First-principles data

EuTiO3 (europium titanate) [No. 221] (-2.4% biaxial strain parallel to (110)) was studied in PBEsol, where its highest spin moment of any atom equals 6.486 μ_B, its E(ε) − E(0) equals 16.53 meV per atom and its average in-plane stress (σ_xx + σ_yy)/2 (tensile > 0) equals -9.481 GPa.
Within PBEsol, HgFeAl4Se8 [F-43m] is found to have a highest spin moment of any atom of 3.232 μ_B.
Within r2SCAN, Lu2FeO4 [No. 64] is found to have a highest spin moment of any atom of 3.540 μ_B.
Cr2OSeBr2 [No. 25] (in the unit cell of Cr2OSBr2) was studied in rev-vdW-DF2, where its highest spin moment of any atom equals 3.032 μ_B.